DFT results

| Compound | Symmetry | System | Functional | Remark | Result |
|---|---|---|---|---|---|
| the reaction SiH4* → SiH3* + H* on Si-terminated CoSi2(111) precovered with 1.3 iPr-amd per nm² | - | 1.49 nm² cell, iPr-amd: N,N'-diisopropylacetamidinate | r2SCAN+rVV10//rev-vdW-DF2 | the same calculation in rev-vdW-DF2 missed its lab check on clean surfaces' barriers | activation barrier from the adsorbed reactant 0.40 eV; reverse activation barrier from the separately adsorbed products 1.60 eV; energy of the transition state relative to the gas-phase reactant 0.16 eV |
| the reaction HCOOH* → HCOO* + H* on Ru(10-15) precovered with 1.8 (EtCp) per nm² | - | 1.69 nm² cell | r2SCAN+rVV10//rev-vdW-DF2 | the same calculation in rev-vdW-DF2 missed its lab check on clean surfaces' barriers; any barrier to entering the layer is left out | energy of the transition state relative to the gas-phase reactant -0.99 eV |
| amorphous InGaZnO<sub>4</sub> surface carrying 6.9 × 10¹⁴ OH/cm² | - | band of the O-H stretch of weakly hydrogen-bonded OH bonded to Ga and W (one mode per cell) at the reacting site after the step O-H* + WF6 → O-WF5* + HF, 1.2 nm² surface cell | rev-vdW-DF2 | such values missed their lab check in r2SCAN+rVV10; one small patch, and a learned potential made the glass; the product may have lower forms | harmonic wavenumber 3522 cm-1 |
| amorphous Ga<sub>2</sub>O<sub>3</sub> | - | Ga atom (with a share of the trapped electrons; neighbours O at 1.85, 1.89 and 1.92 Å; nearest metal Ga at 2.41 Å; 5.18 Å from the defect) at interstitial H (charge -1; as a hydroxyl; nearest metals Ga at 2.4 Å, Ga at 2.6 Å, Ga at 2.8 Å, Ga at 2.8 Å and Ga at 2.9 Å) | HSE06 ΔSCF on r2SCAN geometries | not checked against measurements; a learned potential made the glass; metals trap two of the electrons; without the cell's charged background, about 0.2 eV higher per unit of positive charge | core-level Ga 2p binding-energy shift (relative to its element's mean in the defect-free film) -0.41 eV |
| Si diffusion along the bcc Mo Σ3[1-10](112) STGB | - | - | DFT (PBEsol) | the same calculation in r2SCAN missed its lab check | segregation energy from its most stable site in bulk Mo (negative if bound) -0.15 eV |
| a-In-Ga-O (cation ratio In:Ga = 2:1) | - | In atom (bonded to 5 O at 2.06 to 2.42 Å), pristine, quenched model 5 | LAK on r2SCAN geometries | such values missed their lab check, which had only other elements; a learned potential made the glass | quadrupole coupling C_Q of ¹¹⁵In 258 MHz |
| the reaction Zr(CH3CH(CH2)CH3)Cl3* + H* → ZrCl3* + CH3CH(CH3)CH3* on Al-terminated D023-ZrAl3(110) | - | - | RPBE//rev-vdW-DF2 | - | activation barrier from the separately adsorbed reactants 0.55 eV |
| amorphous In-Ga-Zn oxide (In:Ga:Zn = 2:1:3) | - | O atom (neighbours Ga at 1.86 Å (which has 4 O), Zn at 1.98 Å (4 O), Zn at 2.06 Å (4 O), In at 2.25 Å (6 O)), defect-free, quenched sample 6, 1 eV broadening, energy scale calibrated to ZnO's measured peak | LAK with a full core hole on r2SCAN geometries | such values missed their lab check; a learned potential made the glass | onset of the O K-edge absorption (where the cross-section reaches 0.25 Mb) 532.52 eV; centroid of the O K-edge absorption (over 528 to 548 eV) 538.35 eV; peak energy of the O K-edge absorption (1st of 2 peaks) 535.3 eV; peak energy of the O K-edge absorption (2nd of 2 peaks) 538.4 eV |
| tetragonal (P42/nmc) phase of Hf<sub>0.25</sub>Zr<sub>0.75</sub>O<sub>2</sub> doped with Ga on 12.5% of cation sites, with 3.12% of the O sites vacant for charge compensation | - | zero pressure, one Zr<sub>21</sub>Hf<sub>7</sub>Ga<sub>4</sub>O<sub>62</sub> SQS | HSE06 on r2SCAN+rVV10 geometries | not checked against measurements; the tetragonal cell is distorted, and is tetragonal only on average | calculated band gap (counting any defect levels) 5.39 eV |
| θ-aluminum(III) oxide | - | H<sub>i</sub>–H<sub>i</sub>, charge +1, spin 1/2, about C1 symmetry, nucleus: O with 3 Al at 1.78 to 1.92 Å, 2.19 Å from the atom with the most spin | HSE06 hybrid DFT | this charge is never the stable one | net p spin on the atom (in its PAW sphere) 0.033 electrons |
| α-quartz silicon(IV) oxide | #154 | Zr<sub>Si</sub>–Zr<sub>Si</sub>, charge -1, spin 1/2, about C1 symmetry, nucleus: Zr with 4 O at 1.97 to 1.99 Å, part of the defect and with the most spin | DD-PBE0 on HSE06 geometries | a lower, rearranged state exists | net spin on the atom (in its Voronoi cell) 0.433 electrons |
| a 4-atom Ta cluster on bare ZrN(100) | - | unreacted with the surface | DFT (PBEsol) | the same calculation in r2SCAN+rVV10 missed its lab check; the program warned about an electronic state | energy of the heaped or upright form less the flat-lying form 3.21 eV |